First-principles data

compound & system & functional & remark & core-level Ni 2p3/2 binding energy (from the Fermi level, calibrated to one measured line) [eV] \\
\hline
bare NiSi(010), in the setting Pnma, whose b is the shortest axis & surface Ni atom (bonded to 6 Si; 1.4 Å below the surface's top heavy atom; one of 4 alike) & PBEsol ΔSCF on r2SCAN+rVV10 geometries & its lab check passed, but had no case like this; the thin slab distorts; the surface is metastable, as it has a lower form; its calibration, in a metal, may not carry over & 853.43 \\